Calculated properties

Within DFT (LDA), Sr3La3P3TeSe2 [Cm] is found to have a hole eff. mass (directional harmonic avg.) of 0.591 m₀. Within TASK, C$_{2}$INO [#2] (remark: doubtful) is found to have a hole eff. mass (directional harmonic avg.) of 3.301 m₀. Within SG4, CsRbBr4 [C2/m] (remark: doubtful) is found to have a hole eff. mass (directional harmonic avg.) of 0.964 m₀. MgY$_{2}$O$_{4}$ [#63] was studied in PBEsol+U, where its hole eff. mass (directional harmonic avg.) equals 1.095 m₀. SnMg$_{3}$SeTe$_{3}$ [#25] was studied in rMGGAC, where its hole eff. mass (directional harmonic avg.) equals 0.829 m₀. RbKNa$_{2}$MgZn$_{3}$P$_{4}$ [#8] was studied in r2SCAN+D4 (remark: doubtful), where its hole eff. mass (directional harmonic avg.) equals 0.559 m₀. Mg$_{4}$N$_{2}$BrI [#166] was studied in r2SCAN+SOC, where its hole eff. mass (directional harmonic avg.) equals 0.343 m₀. Al$_{4}$GeAs$_{2}$Se [#121] was studied in DFT-PBEsol (remark: doubtful), where its hole eff. mass (directional harmonic avg.) equals 0.502 m₀. Within DFT-r2SCAN, AsInO$_{3}$ [#33] (remark: doubtful) is found to have a hole eff. mass (directional harmonic avg.) of 1.708 m₀. HfZrPtSe$_{6}$ [#8] was studied in TASK, where its hole eff. mass (directional harmonic avg.) equals 0.497 m₀. Within vdW-DF3-opt2, Ag$_{3}$AuS$_{2}$ [#155] is found to have a hole eff. mass (directional harmonic avg.) of 0.849 m₀. BiSbS$_{2}$Br$_{2}$ [#2] was studied in LAK, where its hole eff. mass (directional harmonic avg.) equals 1.247 m₀. Ca$_{2}$WO$_{5}$ [#5] was studied in DFT-PBEsol (remark: doubtful), where its hole eff. mass (directional harmonic avg.) equals 2.330 m₀. TiSi6C7 [R3m] was studied in GFN1-xTB (tight binding), where its hole eff. mass (directional harmonic avg.) equals 1.415 m₀. TeAsI [#156] was studied in LDA (VWN), where its hole eff. mass (directional harmonic avg.) equals 0.496 m₀. Cs$_{4}$RbCuO$_{2}$S [#123] was studied in mBEEF (remark: doubtful), where its hole eff. mass (directional harmonic avg.) equals 2.498 m₀. Within mTASK, LiCaP [#187] is found to have a hole eff. mass (directional harmonic avg.) of 0.820 m₀. Within DFT-r2SCAN, Al$_{3}$BNP$_{3}$ [#8] is found to have a hole eff. mass (directional harmonic avg.) of 0.362 m₀. BiAlO$_{2}$S [#99] was studied in DFT-PBEsol, where its hole eff. mass (directional harmonic avg.) equals 0.540 m₀, its Hill shear modulus equals 54.60 GPa, its Young's modulus (Voigt–Reuss–Hill average) equals 141.7 GPa, its single-crystal elastic constant C11 equals 215.0 GPa and its single-crystal elastic constant C12 equals 126.3 GPa. Within DFT-PBEsol, SrTa$_{2}$S$_{6}$ [#162] is found to have a hole eff. mass (directional harmonic avg.) of 0.609 m₀, a Hill shear modulus of 13.27 GPa, a Young's modulus (Voigt–Reuss–Hill average) of 36.15 GPa, a single-crystal elastic constant C11 of 93.51 GPa, a single-crystal elastic constant C12 of 53.44 GPa and a single-crystal elastic constant C13 of 35.53 GPa. RbIrSe$_{2}$ [#160] was studied in TM, where its hole eff. mass (directional harmonic avg.) equals 0.935 m₀. Y$_{2}$Ag$_{2}$Te$_{3}$Se [#8] was studied in DFT-r2SCAN, where its hole eff. mass (directional harmonic avg.) equals 0.396 m₀, its highest phonon frequency at q = 0 for the cell used in the calculation equals 174.4 cm-1 and its YAgSe$_{2}$–YAgTe$_{2}$ mixing energy (P$\bar{4}$21m endmembers as reference) equals 6.241 meV/atom. Within DFT-r2SCAN, Li$_{2}$GeSe$_{3}$ [#44] is found to have a hole eff. mass (directional harmonic avg.) of 0.948 m₀. NaTlIn$_{2}$Cl$_{4}$ [#10] was studied in DFT (LDA) (remark: doubtful), where its hole eff. mass (directional harmonic avg.) equals 0.361 m₀. Within revTPSS, LiCa$_{2}$NTe [#123] is found to have a hole eff. mass (directional harmonic avg.) of 0.343 m₀. Within DFT-r2SCAN, Al5P2As3 [Cm] is found to have a hole eff. mass (directional harmonic avg.) of 0.337 m₀. Within EV93, Tl$_{2}$MgF$_{4}$ [#139] is found to have a hole eff. mass (directional harmonic avg.) of 1.012 m₀. Hf$_{3}$SeS$_{5}$ [#146] was studied in optB88-vdW, where its hole eff. mass (directional harmonic avg.) equals 0.695 m₀, its Hill shear modulus equals 27.72 GPa, its Young's modulus (Voigt–Reuss–Hill average) equals 68.01 GPa, its single-crystal elastic constant C11 equals 147.7 GPa and its single-crystal elastic constant C12 equals 28.37 GPa. AgGa$_{2}$PSe$_{2}$ [#119] was studied in DFT (LDA) (remark: doubtful: the gap is so narrow that the bands may be inverted), where its hole eff. mass (directional harmonic avg.) equals 0.107 m₀. SrTeSO$_{6}$ [#146] was studied in vdW-DF3-opt1 (remark: doubtful), where its hole eff. mass (directional harmonic avg.) equals 3.759 m₀. Within r2SCAN+rVV10, Pb$_{3}$Zn$_{3}$Te$_{5}$Se [#8] is found to have a hole eff. mass (directional harmonic avg.) of 0.334 m₀, a Hill shear modulus of 12.47 GPa, a Young's modulus (Voigt–Reuss–Hill average) of 31.84 GPa, a highest phonon frequency at q = 0 for the cell used in the calculation of 243.6 cm-1, a PbZnSe$_{2}$–PbZnTe$_{2}$ mixing energy (R3m endmembers as reference) of -4.239 meV/atom and a Poisson's ratio from the Hill-averaged bulk and shear moduli of 0.277. Within DFT-r2SCAN, SrMg$_{5}$N$_{2}$Sb$_{2}$ [#139] is found to have a hole eff. mass (directional harmonic avg.) of 0.167 m₀ and a highest phonon frequency at q = 0 for the cell used in the calculation of 493.1 cm-1.